Ga2CdSe4 (P-42m, no. 111) / hybrid DFT (HSE06) / softest optical mode frequency at q = 0 (negative if unstable): 61.17 cm⁻¹
Zn2SrRbKSe4 (Cm, no. 8) / TASK / harmonic mean of the directional hole effective masses: 0.908 mₑ
VMgI4 (R-3m, no. 166), uniaxial strain ε = +3.6% along [11-20] / DFT-LDA / largest on-site spin moment: 2.979 Bohr magnetons / strain energy: 5.945 meV/atom / σ (uniaxial, tension positive): 1.731 GPa
Sn5C3 (R3m, no. 160) / DFT (r2SCAN) (remark: without LO-TO splitting) / maximum zone-center phonon frequency (no LO-TO splitting): 1008 cm⁻¹
RhV4 (C2/m, no. 12) / r2SCAN+rVV10 / electronic DOS in a window of about ±0.2 eV centered on the Fermi energy: 0.776 states/eV per atom
Al2TaHf (Cmmm, no. 65), lattice fixed to that of TiTaAl2 / WC / computed electronic band gap: 0.00 eV
SnTl2HgI4 (C2/m, no. 12) / DFT (PBEsol) / mean atomic volume: 36.8 Å^3/atom
Nb8WTa (P-1, no. 2) / DFT (r2SCAN) / longitudinal acoustic velocity (polycrystalline average): 4.795 km/s / polycrystalline transverse sound velocity: 1.899 km/s / Θ_D (elastic): 245.5 K
In4AlPSb4 (R3m) / optB88-vdW / electronic DOS in a window of about ±0.2 eV centered on the Fermi energy: 0.042 states/eV per atom
Nb2Li4TlKS8 (Pm, no. 6) / hybrid DFT (HSE06) / average electron effective mass: 1.66 mₑ
Hg4STe3 (Cm), on the lattice of Cd4STe3 / DFT (PBEsol) / softest optical mode frequency at q = 0 (negative if unstable): 14.97 cm⁻¹
SnSrBr6 (Fm-3m, no. 225) / DFT (r2SCAN) / computed lowest direct band-gap energy E_dir: 1.282 eV
In2Al2PAs3 (C2/m, no. 12) / DFT (PBEsol) / unit-cell parameter a: 12.80 Å / lattice parameter b: 3.806 Å / cell length c: 6.573 Å / calculated density: 5.678 g/cm3 / average nearest-neighbour interatomic distance: 2.624 Å / conventional unit cell angle β: 99.86 degrees
Sc2CS (R3m, no. 160), +2% biaxial strain parallel to (0001), zero out-of-plane strain / DFT (PBEsol) (remark: without LO-TO splitting) / maximum zone-center phonon frequency (no LO-TO splitting): 514 cm⁻¹
In4AlAs5 (I-4m2) / PET-OMAD-S (machine-learned potential) / stiffness matrix element C44: 34.74 GPa / ν_H: 0.296 / empirically estimated Vickers hardness: 3.915 GPa / longitudinal acoustic velocity (polycrystalline average): 4.120 km/s / polycrystalline transverse sound velocity: 2.217 km/s / Θ_D (elastic): 245.3 K
ScTe (P6_3/mmc, no. 194), under biaxial strain of +1.6% in the (0001) plane / PET-OMat-S (machine-learned potential) / strain energy: 2.982 meV/atom / ⟨σ_∥⟩ (tension positive): 1.156 GPa
SrAlSi (Cmcm), on the lattice of CaAlSi / HLE17 / electronic DOS in a window of about ±0.2 eV centered on the Fermi energy: 0.484 states/eV per atom
CaSrRa2Br8 (C2/m, no. 12), uniaxial strain ε = +2% along [010] / DFT (PBEsol) / mean atomic volume: 35.0 Å^3/atom
SnCu5 (P2/m, no. 10) / DFT-LDA / electronic DOS in a window of about ±0.4 eV centered on the Fermi energy: 0.277 states/eV per atom
NbV (Fd-3m, no. 227), lattice fixed to that of TaNb / MACE-MPA-0 (machine-learned potential) / softest optical mode frequency at q = 0 (negative if unstable): 114.4 cm⁻¹
RbTlO (R3m) / r2SCAN+D3(BJ)-ATM / computed electronic band gap: 1.67 eV
Hf3Ru6In2Ga (Immm) / optB88-vdW / electronic DOS in a window of about ±0.4 eV centered on the Fermi energy: 0.913 states/eV per atom
OsHCl6 (C2/m), at 2 GPa / r2SCAN0 / net spin moment: 0.00 μB/atom
Rb2GeF4Br2 (I4/mmm, no. 139) / DFT (r2SCAN) / ε(0): 4.6
Al3AgTi2 (R-3m, no. 166) / hybrid DFT (HSE06) / polycrystalline transverse sound velocity: 4.041 km/s / Θ_D (elastic): 525.8 K
1T-TiS2 (P-3m1, no. 164), uniaxial strain ε = -1% along [11-20] / HSE06+D3(BJ) / strain energy: 0.950 meV/atom / σ (uniaxial, tension positive): -1.707 GPa
L12 CoNi3 / DFT (PBEsol) / mean atomic volume: 10.4 Å^3/atom
Sn2RbCsO3 (R-3m, no. 166), under biaxial strain of -1.6% in the (10-10) plane / r2SCAN+D3(BJ) / mean atomic volume: 23.8 Å^3/atom
NbIrCuAl (F-43m) / DFT-LDA / softest optical mode frequency at q = 0 (negative if unstable): 95.53 cm⁻¹
CGeSi3 (R3m, no. 160) / AM05 (remark: doubtful: it includes the strain energy of another functional's geometry) / formation energy from the elements: 0.36 eV atom⁻¹
V2TiO4 (Imma, no. 74) / DFT (r2SCAN) (remark: doubtful) / average electron effective mass: 3.90 mₑ
β-SeO2 (Pmc21), +1.6% biaxial strain in the (001) plane, other dimensions held / PBE0 / computed electronic band gap: 5.74 eV